Computed values

Within r2SCAN+D3(BJ)-ATM, MgS₂ (Pa3̄) is found to have a volume per atom of 18.7 Å³/atom. Within GGA-PBEsol, AlCl₆Cs₂Rb (Fm3̄m) is found to have a volume per atom of 31.0 Å³/atom. Within GGA-PBEsol, NaAuSe (F-43m) is found to have a volume per atom of 21.6 Å³/atom. Mo6IrAl (Pm-3) was studied in HSE06, where its volume per atom equals 15.0 Å³/atom. CuGa₄InTe₈ (P4̄2m) was studied in PET-OMAD-S (machine-learned potential), where its volume per atom equals 29.9 Å³/atom. Within r2SCAN+D3(BJ), Cs₂I₄Mg (I4/mmm) is found to have a volume per atom of 45.6 Å³/atom. Al₃As₂BN₂ (Cm) was studied in HSE06, where its volume per atom equals 13.9 Å³/atom. InGaSe2I2 (P1) was studied in HSE06+D3(BJ), where its volume per atom equals 31.2 Å³/atom.